DFT results

| Crystal | Space group | Functional | Result |
|---|---|---|---|
| Sn$_{2}$MgPb$_{2}$S$_{5}$ | R$\bar{3}$m, No. 166 | r²SCAN+SOC | E$_{f}$ -0.67 eV per atom |
| LiCuS | P63/mmc | r²SCAN | mass per unit volume 3.875 g/cm³; avg. NN distance r$_{NN}$ 2.418 Å; a-axis lattice constant 3.852 Å; lattice constant c 6.841 Å; avg. NN distance at the Li site (12 neighbors) 2.805 Å |